DFT results

* Al4Sb3As (P-43m), Nb on Al's site, an ordered alloy, with the pure elements as reservoirs: HSE (remark: a hybrid suits this metal reservoir poorly; not checked against measurements) defect formation enthalpy with the Fermi energy at midgap 2.06 eV, q minimizing the formation energy E_f(q) at E_F = E_g/2 above the VBM 0.00 e, formation energy (charge +1, Fermi level at VBM) 1.89 eV, formation energy (charge 0, Fermi level at VBM) 2.06 eV, formation energy (charge -1, Fermi level at VBM) 3.45 eV
* tetragonal ordered AlSb0.5As0.5 (P-4m2, #115), Re replacing Al (Re_{Al}), an ordered alloy, with the pure elements as reservoirs: rev-vdW-DF2 with HSE06 band edges (remark: not checked against measurements) defect formation enthalpy with the Fermi energy at midgap 3.90 eV, q minimizing the formation energy E_f(q) at E_F = E_g/2 above the VBM 0.00 e